Calculated properties

At the r²SCAN level, CaLuB3O7 in Cmm2, no. 35 (remark: without LO-TO splitting) shows a highest Γ-point phonon frequency of 1187 cm-1.
At the r2SCAN+rVV10 level, CsAg3Hg2SnAs4Se12 in C2, no. 5 shows a theoretical density of 5.70 g/cc, a formation energy with respect to competing phases of 9 meV atom⁻¹ and a cohesive energy of 2.91 eV atom⁻¹.